First-principles data

Formula  Space group  Case  Functional  Remark  Result
ThCr2Si2-type YIr₂Si₂  -  -  DFT-LDA  -  DOS within ~0.2 eV of EF 0.340 states/eV per atom
LiVS₂  P-3m1  -  DFT (PBE)  -  DOS within ~0.2 eV of EF 0.424 states/eV per atom; average Fermi velocity 3.038 10⁵ m/s
PtAgCuAl  Pmmm  -  WC  -  DOS within ~0.2 eV of EF 0.382 states/eV per atom
Au₃Cu₄  Imm2  -  DFT (PBEsol)  -  DOS within ~0.2 eV of EF 0.271 states/eV per atom
CrSe₂  P-3m1  -1.5% (0001) biaxial strain  vdW-DF-cx  -  DOS within ~0.2 eV of EF 0.569 states/eV per atom; average Fermi velocity 3.684 10⁵ m/s; near-EF spin polarization 71.96 %; largest local magnetic moment (spin contribution) 2.438 μB
ZrVSi2  R-3m  on the lattice of ZrTaSi2  SCAN  -  DOS within ~0.2 eV of EF 0.712 states/eV per atom; average Fermi velocity 3.058 10⁵ m/s
NbWS₂Se₂  P3m1  -1.6% (0001) biaxial strain  MS2  -  DOS within ~0.2 eV of EF 0.443 states/eV per atom
HfN  P6₃/mmc  +1.2% [0001] uniaxial strain  DFT (PBEsol)  -  DOS within ~0.2 eV of EF 0.265 states/eV per atom; elastic strain energy 2.664 meV atom⁻¹; σ_uniaxial (tensile > 0) 6.279 GPa
CsCl-type ZrRu  -  at a pressure of 3 GPa  DFT (PBEsol)  -  DOS within ~0.2 eV of EF 0.296 states/eV per atom; average Fermi velocity 6.486 10⁵ m/s; direction-averaged ωp 5.062 eV; orientation-averaged ρλ product 15.28 10⁻¹⁶ Ω m²
Mn₃Co₃Ni₂  P4mm  -  DFT-LDA  doubtful  DOS within ~0.2 eV of EF 1.331 states/eV per atom; near-EF spin polarization -10.10 %; largest local magnetic moment (spin contribution) 1.667 μB
MoReSe₄  P-6m2  -  DFT (PBEsol)  -  DOS within ~0.2 eV of EF 0.592 states/eV per atom
Sc₂CO  R-3m  -0.8% (0001) biaxial strain  DFT (PBEsol)  -  DOS within ~0.2 eV of EF 0.101 states/eV per atom; elastic strain energy 2.108 meV atom⁻¹; average in-plane stress (σxx + σyy)/2 (tensile > 0) -3.324 GPa
Ga₂NP  P-3m1  -  TPSS  -  DOS within ~0.2 eV of EF 0.332 states/eV per atom; average Fermi velocity 8.950 10⁵ m/s
ZrSnSe₃Te  -  free-standing 2D crystal, both in-plane lattice constants changed by -1.5%  DFT (PBEsol)  -  DOS within ~0.2 eV of EF 0.170 states/eV per atom; elastic strain energy 4.528 meV atom⁻¹; average in-plane stress σ2D (+ tensile, − compressive) -1.131 N/m
MnFePtNi  Pmmm  +1% biaxial strain in the (100) plane  revPBE  not the ground state  DOS within ~0.2 eV of EF 1.137 states/eV per atom; near-EF spin polarization 2.71 %; largest local magnetic moment (spin contribution) 2.998 μB
KAlTe₂  P3m1  in the unit cell of AgAlTe₂  DFT-LDA  doubtful  DOS within ~0.2 eV of EF 0.178 states/eV per atom
Mn₂AlC₂  Cmmm  in the unit cell of Mn₂AlB₂  r2SCAN meta-GGA  -  DOS within ~0.2 eV of EF 0.400 states/eV per atom; near-EF spin polarization -11.14 %; largest local magnetic moment (spin contribution) 1.924 μB
Al₃P₂As  P-3m1  -  optB88-vdW  -  DOS within ~0.2 eV of EF 0.292 states/eV per atom
ordered Hf₀.₅Zr₀.₂₅Ti₀.₂₅N  P2/m  +1% (001) biaxial strain  optB88-vdW  -  DOS within ~0.2 eV of EF 0.369 states/eV per atom
Pt₃NiGe₂Si₂  Pm  +3.6% [010] uniaxial strain  DFT (PBE)  -  DOS within ~0.2 eV of EF 0.294 states/eV per atom; σ_uniaxial (tensile > 0) 4.558 GPa
TaS₂  -  free-standing 2D crystal  MS2  -  DOS within ~0.2 eV of EF 0.485 states/eV per atom
β-RuTa  -  -  DFT (PBEsol)  -  DOS within ~0.2 eV of EF 1.486 states/eV per atom; average Fermi velocity 3.497 10⁵ m/s
Cd2Bi  P63/mmc  on the lattice of In2Bi  DFT (PBE)  doubtful  DOS within ~0.2 eV of EF 0.534 states/eV per atom
ZrSnS₄  Cmmm  -  DFT (PBEsol)  -  DOS within ~0.2 eV of EF 0.089 states/eV per atom
ordered Ba₀.₅Sr₀.₅RuO₃  P4/mmm  -  BLYP  -  DOS within ~0.2 eV of EF 0.408 states/eV per atom; near-EF spin polarization -13.04 %; largest local magnetic moment (spin contribution) 1.043 μB
Mn₆IrNiN₂  Fm-3m  -  PW91  -  DOS within ~0.2 eV of EF 0.912 states/eV per atom; near-EF spin polarization 42.02 %; largest local magnetic moment (spin contribution) 2.904 μB
Ta₂MoSi₆  I4/mmm  -  DFT (PBEsol)  -  DOS within ~0.2 eV of EF 0.225 states/eV per atom
Au₃In₄  I4/mmm  -  DFT (PBE)  -  DOS within ~0.2 eV of EF 0.292 states/eV per atom
YSnGe  Cmcm  -  DFT-LDA  -  DOS within ~0.2 eV of EF 0.440 states/eV per atom
SrCa₆Si  P4/mmm  -  DFT-LDA  doubtful: the k-mesh, or the interpolation on it, may be too coarse  DOS within ~0.2 eV of EF 0.795 states/eV per atom
BaCuRuAs₂  I-4m2  +1.5% (001) biaxial strain  r2SCAN meta-GGA  -  DOS within ~0.2 eV of EF 0.656 states/eV per atom; elastic strain energy 2.880 meV atom⁻¹; average in-plane stress (σxx + σyy)/2 (tensile > 0) 1.488 GPa
AuScZn2  Fm-3m  -  DFT (PBE)  -  DOS within ~0.2 eV of EF 0.328 states/eV per atom; average Fermi velocity 6.461 10⁵ m/s